* Ba2GaSn6 (No. 225): SCAN+rVV10 density of states within about 0.4 eV of the Fermi level 0.478 states/eV per atom
* NbSe2Br2 (C2/m), sheet, 2 layers: rVV10 electron affinity 4.43 eV
* Hf3Ge2 (No. 127), manganese atom occupying a germanium lattice site, 1 of 12 replaced: PET-OMat-S (machine-learned potential) substitution energy 1.88 eV
* ScRuCoP2 (I-4m2): DFT (PBEsol) formation energy -1.03 eV per atom
* Ni4AgAl5 (No. 123), neutral silver vacancy, 40-atom host supercell, chemical potentials taken from the elemental phases: SevenNet-l3i5 (machine-learned potential) formation energy 0.44 eV
* SrMg2Bi2 (P-1), Y substituting for Sr, 1 in 5: HSE06 hybrid DFT theoretical gap between filled and empty levels 0.000 eV
* ordered Sn0.5Si0.25Ge0.25O2 (No. 5): DFT (PBEsol) volume 15.8 Å³ per atom
* Cr2Pt6B, (111) slab, thickness ≈ 14 Å, indices referred to the ordered cell, W substituted for the outermost Cr: HSE06 hybrid DFT density of states within about 0.2 eV of the Fermi level 0.339 states/eV per atom, spin polarisation near the Fermi level 53.04 %, largest spin moment on one atom 3.865 μB
* InSnSe3, isolated sheet: HSE06 hybrid DFT ionization potential 6.18 eV
* TaCrN (No. 157), (10-10) surface, 4.4-Å-thick slab: r2SCAN+rVV10 theoretical band gap 0.00 eV
* Rb2MgClBr3 (No. 71), (100) surface, 10.0-Å-thick slab: HSE06 hybrid DFT mean distance to the nearest neighbour 2.827 Å, distance between the film's outermost nuclei 7.885 Å, shortest distance between two atoms 2.423 Å
* Cd2HgTe3 (No. 5): HSE06 hybrid DFT theoretical widest gap near the Fermi level 1.184 eV, theoretical gap between filled and empty levels 1.184 eV